We ran ωB97M(2) with measured sublimation enthalpies and rev-vdW-DF2's formation energy of the solid on the reaction Mo(N(CH3)2)4(g) + 2/3 Si3H8(g) → MoSi2(s) + 4 HN(CH3)2(g) + 2/3 H2(g) (remark: the same calculation in ωB97M-V missed its lab check) and found that its reaction enthalpy at 298 K is -3.99 eV.
We ran ωB97M(2) with measured sublimation enthalpies and rev-vdW-DF2's formation energy of the solid on the reaction 2 Co(acac)2(g) + 9 AlH3(N(CH3)3)(g) → Co2Al9(s) + 5 N(CH3)3(g) + 4 CH3CHCH2(g) + 4 C2H4(g) + 4 HCN(g) + 8 CO(g) + 47/2 H2(g) (acac: acetylacetonate) (remark: the same calculation in ωB97M-V missed its lab check) and found that its reaction enthalpy at 298 K is 14.80 eV.
We ran CCSD(T) with measured sublimation enthalpies and rev-vdW-DF2's formation energy of the solid on the reaction 5 Al(CH3CH(CH2)CH3)3(g) + 2 Ni(CH2CHCH2)2(g) → Ni2Al3(s) + 2 Al(CH3CH(CH2)CH3)2(CH2CHCH2)(g) + 11 CH3C(CH2)CH3(g) + 2 CH3CCH(g) + 13/2 H2(g) and found that its reaction enthalpy at 298 K is 5.50 eV.
We ran ωB97M-V with measured sublimation enthalpies and rev-vdW-DF2's formation energy of the solid on the reaction 3 [Al(N(CH3)2)3]2(g) + 4 Ti(CH3)Cl3(g) → TiAl2(s) + 4 Al(N(CH3)2)2(CH3)(g) + 3 TiCl4(g) + 10 CH3NCH2(g) + 5 H2(g) (remark: this method missed its lab check) and found that its reaction enthalpy at 298 K is 18.63 eV.
We ran ωB97M(2) with measured sublimation enthalpies and rev-vdW-DF2's formation energy of the solid on the reaction Sc(MeCp)3(g) + 3 Al(C2H5)3(g) → Al3Sc(s) + 3 cyclo[C(CH2)CHCHCHCH](g) + 9 C2H4(g) + 6 H2(g) (remark: the same calculation in ωB97M-V missed its lab check) and found that its reaction enthalpy at 298 K is 12.99 eV.
When the reaction Mo(CH2CHCH2)4(g) + (CH3)3CNH2(g) → Mo(s) + 14/3 CH3CHCH2(g) + CH3CN(g) is calculated with ωB97M-V with measured sublimation enthalpies (remark: this method missed its lab check), the reaction enthalpy at 298 K is -0.81 eV.
When the reaction IrH(PF3)4(g) + 2 SiH3Cl(g) → IrSi(s) + 4 PF3(g) + SiCl2(g) + 7/2 H2(g) is calculated with ωB97M(2) with measured sublimation enthalpies and rev-vdW-DF2's formation energy of the solid (remark: the same calculation in ωB97M-V missed its lab check), the reaction enthalpy at 298 K is 3.02 eV.
We ran ωB97M(2) with measured sublimation enthalpies and rev-vdW-DF2's formation energy of the solid on the reaction Ru(EtCp)2(g) + Al(CH3)3(g) → RuAl(s) + 2.12 cyclo[C(CHCH3)CHCHCHCH](g) + 7/10 H2(g) + 2.16 CH4(g) (remark: the same calculation in ωB97M-V missed its lab check) and found that its reaction enthalpy at 298 K is 1.19 eV.
We ran ωB97M(2) with measured sublimation enthalpies and rev-vdW-DF2's formation energy of the solid on the reaction TiI₄(g) + 2 Si₂H₆(g) → TiSi₂(s) + 2 SiI₂(g) + 6 H₂(g), per TiI₄ consumed (remark: the same calculation in ωB97M-V missed its lab check) and found that its reaction enthalpy at 298 K is 2.00 eV.
We ran ωB97M-V with measured sublimation enthalpies on the reaction Ir(MeCp)(chd)(g) + 24 H2O(g) → Ir(s) + 12 CO2(g) + 63/2 H2(g) (chd: 1,3-cyclohexadiene) (remark: this method missed its lab check) and found that its reaction enthalpy at 298 K is 9.66 eV.
We ran ωB97M-V with measured sublimation enthalpies and rev-vdW-DF2's formation energy of the solid on the reaction NbH3Cp2(g) + 2 SiH3CH3(g) → NbSi2(s) + 2 CpH(g) + 5/2 H2(g) + 2 CH4(g) (remark: this method missed its lab check) and found that its reaction enthalpy at 298 K is -1.53 eV.
We ran ωB97M-V with measured sublimation enthalpies and rev-vdW-DF2's formation energy of the solid on the reaction Ru(chd)(CO)3(g) + SiH3CH3(g) → RuSi(s) + chd(g) + 1/6 C6H6(g) + 3 CO(g) + 5/2 H2(g) (chd: 1,3-cyclohexadiene) (remark: this method missed its lab check) and found that its reaction enthalpy at 298 K is 0.71 eV.